Computed values

When Sc4In3YN8 in Pm is calculated with r2SCAN meta-GGA (remark: doubtful), the average electron effective mass is 0.46 mₑ. When BaAg2S2 in P-3m1 is calculated with r2SCAN+D3(BJ), the average electron effective mass is 0.20 mₑ.